Calculated properties

An O vacancy (charge +1; the missing O was bonded to 1 In and 2 Ga; nearest metals Ga at 2.0 Å, In at 2.0 Å, Ga at 2.5 Å, Ga at 3.0 Å and Ga at 3.4 Å) in amorphous oxide of In and Ga in the atomic ratio 1:2 was studied in hybrid DFT (HSE06) (remark: not checked against measurements; a learned potential made the glass), where its energy relative to the mean of the two neighbouring charge states (positive if this form is never stable) equals 1.01 eV.
Interstitial H (charge 0; as H on metal; nearest metals Zn at 1.7 Å, In at 2.1 Å, Zn at 2.6 Å, In at 2.8 Å and In at 3.0 Å) in amorphous multicomponent oxide with In, Ga and Zn cations in a mole ratio of 2:1:1 was studied in hybrid DFT (HSE06) (remark: not checked against measurements; a learned potential made the glass; the structure isn't a minimum in HSE06), where its energy relative to the mean of the two neighbouring charge states (positive if this form is never stable, counting only the hydride at -1) equals 2.27 eV.
An O vacancy with one H 3.0 Å away (charge 0; as H on metal; the missing O was bonded to 2 Ga and 1 Zn; the metals nearest to the vacant site are Zn at 2.1 Å, In at 2.1 Å, In at 2.5 Å, Ga at 3.2 Å and Ga at 3.6 Å) in amorphous In-Ga-Zn oxide (In:Ga:Zn = 2:3:1) was studied in hybrid DFT (HSE06) (remark: not checked against measurements; a learned potential made the glass), where its energy relative to the mean of the two neighbouring charge states (positive if this form is never stable) equals 0.81 eV.
An O vacancy holding one H (charge 0; as H on metal; the missing O was bonded to 2 Ga and 1 Zn; nearest metals Ga at 1.7 Å, Ga at 2.0 Å, Zn at 2.1 Å, Zn at 2.5 Å and Zn at 3.4 Å) in amorphous oxide of Ga and Zn in the atomic ratio 1:2 was studied in hybrid DFT (HSE06) (remark: not checked against measurements; a learned potential made the glass), where its energy relative to the mean of the two neighbouring charge states (positive if this form is never stable) equals 1.13 eV.